## rhombohedral InGeTe2 (space group R-3m), (21-34) slab
r²SCAN+rVV10 results
work function Φ: 4.41 eV